Computed values

With r²SCAN, we obtain for Ta2Eu2O7 (Cmcm) a Drude plasma energy ħΩ_p of 0.95 eV, a Fermi velocity vF (rms) of 0.94 ×10⁵ m/s, an interconnect figure of merit ρλ of 100 ×10⁻¹⁶ Ω m², a lowest plasma frequency ωp of 0.16 eV, an ωp,max of 1.50 eV and a ρλ product along the best axis of 45.4 ×10⁻¹⁶ Ω m².
With r²SCAN, we obtain for MgHfWO6 (P42nm) an electron effective mass of 2.30 m₀.
With r²SCAN, we obtain for Pt2MnTi (P4/mmm) a shortest Mn–Pt distance of 2.74 Å and a shortest Ti–Pt distance of 2.74 Å.
Calculations on lisiguangite (PtCuBiS3) with r2SCAN+SOC yield a band gap Eg including spin-orbit coupling (r2SCAN) of 0.47 eV.